Simulation summary

trigonal Mn2GeI6 (P-31m), sheet, number of layers: 1 by LDA (VWN) (remark: not the ground state) => net magnetization 1.11 μ_B/atom